compound & symmetry & system & functional & remark & electron band mass [m_0] & lab value \\
\hline
Al1 B7 N8 & Cm & - & vdW-DF-C09 & - & 1.55 & - \\
O6 Pb1 Sr2 Ti1 & P4/mmm & - & LDA & - & 0.21 & - \\
Cd3ZnSe2Te2 & Cm & - & GLLB-SC & - & 0.09 & - \\
Au1 K1 O5 & Ibam & - & PBE & - & 1.38 & - \\
CuAu-ordered Ga0.5Al0.5As & P-4m2 & +1.5% uniaxial strain along [100] & PBE+D3(BJ) & - & 0.15 & - \\
O6 Pb2 Ti1 Zr1 & Amm2 & - & r2SCAN+rVV10 & doubtful & 0.53 & - \\
Al1 As8 B7 & Fmm2 & - & rev-vdW-DF2 & - & 0.29 & - \\
Ca3 O4 Zn1 & Pm-3m & - & LDA & - & 0.20 & - \\
Cu2InAlO4 & P2/m & -2.4% biaxial strain in the (001) plane, other dimensions held & PBE & - & 0.55 & - \\
Bi1 Na1 O6 Ti2 & P4/mmm & - & PBEsol & doubtful & 0.67 & - \\
Ba2 Hg1 In2 O6 & R-3m & - & PBEsol & - & 0.21 & - \\
Pb1 S2 Zn1 & P-6m2 & - & vdW-DF-cx & doubtful & 0.25 & - \\
α-PbO2-type SnO2 & - & - & optB88-vdW & - & 0.14 & SnO2 (P42/mnm): electron mass 0.3 m_e (density-of-states) \\
S1 Te1 W1 & Cm & -1.6% uniaxial strain along [100] & PBE+D3(BJ) & doubtful & 0.54 & - \\
Ga1 Te1 & - & two-dimensional (2D) nanosheet, +1.5% uniaxial strain in its plane, at right angles to a shortest lattice vector & PBE & - & 0.29 & - \\
Cu2InGaO4 & P2/m & - & PBEsol+D3(BJ) & - & 0.49 & - \\
4H-SiC & P63mc & +1.5% biaxial strain in the (0001) plane & PBE & - & 0.35 & unstrained SiC (4H, P63mc): electron mass 0.36 m_e (300 K) \\
Al4 Ga3 N8 Y1 & Pm & - & PBEsol & - & 0.25 & - \\
Sr3SnZr2O9 & Cmmm & at 12 GPa & PBEsol & - & 0.81 & - \\
ordered Hf0.5Ti0.5O2 & P2_1/m & at 3 GPa & GLLB-SC & doubtful & 3.72 & - \\
Al4TeSe2S & P3m1 & +1.6% uniaxial strain along [1-100] & PBE+D3(BJ) & - & 0.45 & - \\
Al2 La1 O6 Sc1 & I-42m & - & r²SCAN & - & 1.28 & - \\
ordered Sc0.75Al0.25N & P-6m2 & - & PBEsol & - & 0.45 & - \\
Ge1 Mg2 O6 Ti1 & R3 & - & PBE & - & 1.36 & - \\
Al1 B1 N2 & P3m1 & -3% uniaxial strain along [11-20] & PBEsol & - & 0.49 & - \\
Ca2TiPtO6 & C2/m & +1% biaxial strain in the (010) plane & PBE & - & 0.84 & - \\
cubic AlLaO3 & Pm-3m & - & LDA & - & 0.52 & - \\
ordered CdS0.5Se0.5 & I2_12_12_1 & +1% biaxial strain in the (001) plane & PBEsol & - & 0.08 & - \\
Hf3 O8 Sn1 & P2/m & at 3 GPa & PBE & - & 0.59 & - \\
Sc2Cl3Br3 & Pm & - & PBE & doubtful & 1.34 & - \\
Al1 Ga2 O6 Sc1 & Cm & at 3 GPa & GLLB-SC & - & 0.39 & - \\
YScSi2O7 & C2 & - & PBEsol & - & 1.82 & - \\